bixbyite In₂O₃, Mg_In–Sn_In complex, +1 charge state, spin-1/2, at In sites with 6 and 6 O neighbors at average distances of 2.18 and 2.19 Å respectively, near-C1 symmetry by hybrid DFT (HSE06) → integrated spin density summed over all In sites -0.02 electrons, integrated spin density summed over all Mg sites -0.01 electrons, integrated spin density summed over all O sites 1.03 electrons, integrated spin density summed over all Sn sites 0.00 electrons
InP, point defect Si_P, net charge 0, electron spin 1/2, roughly Cs local symmetry by PBEsol on HSE06 geometries (remark: sensitive to the k-mesh) → integrated spin density summed over all In sites 0.13 electrons, integrated spin density summed over all P sites 0.71 electrons, integrated spin density summed over all Si sites 0.15 electrons